DFT results

orthorhombic MoWGe2Si2 [Cmmm, orthorhombic]
functional: PET-OMAD-S (machine-learned potential)
GH: 148.0 GPa
Young's modulus E in the Hill approximation: 354.1 GPa
VRH Poisson's ratio: 0.197
polycrystalline longitudinal elastic wave velocity vl: 6.441 km/s
polycrystalline shear wave velocity: 3.958 km/s
Debye temperature ΘD from the average sound velocity: 538.3 K

InGaSb2 [P-4m2], +3.6% shear strain between [110] and [001]
functional: PET-MAD-S 1.6 (machine-learned potential)
remark: without LO-TO splitting
highest Γ-point phonon frequency: 212 1/cm

tetragonal HgInAt4 [I-4, tetragonal]
functional: r2SCAN+SOC
volume: 48.3 Å^3/atom

hexagonal TaInS2 [P-6m2, hexagonal], uniaxially strained by +2.4% along [0001]
functional: r2SCAN
phonon contribution to the c-axis resistivity at room temperature: 64.74 μΩ-cm
mean free path of electrons at room temperature: 5.529 nm

rhombohedral LiIrBiAsO6 [R3, rhombohedral]
functional: LDA
volume: 11.9 Å^3/atom

orthorhombic Mg2Pt3Zn3 [Amm2, orthorhombic]
functional: PET-MAD-S 1.6 (machine-learned potential)
volume: 15.4 Å^3/atom

trigonal Rb2Sn2PSb [P3m1, trigonal]
functional: HSE12
calculated energy band gap: 0.81 eV

MgZnZr2Rh2 [Imma]
functional: MACE-MPA-0 (machine-learned potential)
GH: 47.99 GPa
Young's modulus E in the Hill approximation: 124.6 GPa
highest Γ-point phonon frequency of the simulation cell: 294.1 1/cm
excess enthalpy over a mechanical mixture of P4/nmm MgZrRh and P4/nmm ZnZrRh: -6.263 meV per atom
VRH Poisson's ratio: 0.299
polycrystalline longitudinal elastic wave velocity vl: 4.682 km/s